{"formula": "amorphous ternary oxide containing indium and zinc in a mole ratio of 1 to 2", "case": "Zn atom (bonded to 4 O; 3.11 Å from the defect) at interstitial H (charge -1; as H on metal; nearest metals Zn at 1.6 Å, In at 2.2 Å, Zn at 2.4 Å, In at 3.1 Å and Zn at 3.1 Å)", "xc": "DFT (r2SCAN)", "remark": "not checked against measurements; a learned potential made the glass; usually not the lowest form at this charge; without the cell's charged background, about 0.2 eV higher per unit of positive charge; with the core hole its sign may differ", "initial-state Zn 1s binding-energy shift (relative to its element's mean in the defect-free film) [eV]": 0.19, "initial-state Zn 1s binding-energy shift (relative to the same atom without the defect) [eV]": 0.05}
{"formula": "amorphous ternary oxide containing indium and zinc in a mole ratio of 1 to 5", "case": "Zn atom (bonded to 4 O; 2.76 Å from the defect) at an O vacancy with one H 3.5 Å away (charge -1; as H on metal; the missing O was bonded to 1 In and 3 Zn; the metals nearest to the vacant site are In at 1.6 Å, Zn at 1.9 Å, Zn at 2.6 Å, Zn at 2.6 Å and Zn at 3.0 Å)", "xc": "DFT (r2SCAN)", "remark": "not checked against measurements; a learned potential made the glass; metals trap two of the electrons, and in HSE06 such forms are almost never as stable as charge +1; includes a lasting rearrangement of the glass; without the cell's charged background, about 0.2 eV higher per unit of positive charge; with the core hole its sign may differ", "initial-state Zn 1s binding-energy shift (relative to its element's mean in the defect-free film) [eV]": 0.05, "initial-state Zn 1s binding-energy shift (relative to the same atom without the defect) [eV]": -0.07}